Within PET-OMat-S+D3(BJ) (machine-learned potential), Hg3SSeTe in P3m1, #156 (remark: without LO-TO splitting) is found to have a highest Γ-point phonon frequency of 258 cm-1.